First-principles data

With RPBE//rev-vdW-DF2, we obtain for the Pt(CH2CHCH2)2 + O → Pt(CH2CHCH2) + CH2CH(CH2)O reaction with all species adsorbed on Pt(111) (remark: a much lower path may exist; only an estimate, as no saddle converged) an activation barrier from the separately adsorbed reactants of 1.92 eV.